Calculations on Pb substituting for Na in NaMgBO3 (space group C2/c) (1 in 6) with DFT-PBEsol yield an energy of substitution of 3.7 eV.
With DFT-PBEsol, we obtain for Pb replacing Sb (6-fold site) in CaSb2 (space group P21/m) (1 in every 16 substituted) an energy of substitution of 0.3 eV.
With DFT (LDA), we obtain for Br replacing S in SnHfSSe3 (space group P3m1) (1 in every 4 substituted) (remark: doubtful: it includes the strain energy of another functional's geometry) an energy of substitution of -0.4 eV.
Calculations on Al replacing Si (site 1 of 2) in ordered Ge1.5Si1.5N4 (space group C2) (1 in every 6 substituted) with DFT-PBEsol yield an energy of substitution of 1.0 eV.